Ta<sub>2</sub>PdSe<sub>6</sub> (C2/m), neutral Se monovacancy (site 2 of 3), 27-atom cell, from the pure elements | HSE06 (remark: doubtful: it includes the strain energy of another functional's geometry) | formation energy: 2.3 eV